Calculated properties

Q: What does GGA-PBE give for Br substituting for Se in a sheet of NbSSe (14.3% Br) (remark: doubtful)?
A: The WF is 5.90 eV.